Calculated properties

- the aqueous cleavage of the Si-O bond of Si(OH)F2-OSiH3 (a cluster model of SiO2) by OH⁻, no further explicit waters, etchant at 1 mol/L, associative path: ωB97M-V/SMD//B3LYP-D4 (remark: this method missed its lab check; with so few waters the barrier may be far off) Gibbs energy barrier at 25 °C (largest rise from the reactants or any minimum reached first) 70.3 kJ/mol, log10 of the Eyring rate per bond in s⁻¹ (25 °C, 1 mol/L of etchant) 0.5
- α-cristobalite SiO2(101) with a single-silanol density of 4.9 nm⁻², band of the O-H stretch of weakly hydrogen-bonded OH bonded to Si (the higher in wavenumber of 2 such; 2 modes per cell) at the reacting site before the step O-SiMe3* + AlMe3 → O-AlMe2* + SiMe4 (earlier: SiMe3(NMe2) binds at O-H and loses NMe2 as HNMe2), in-plane cell area of 1.6 nm²: r²SCAN+rVV10 (remark: not checked against measurements) infrared intensity (per cell, field normal to the surface) 2.1 km/mol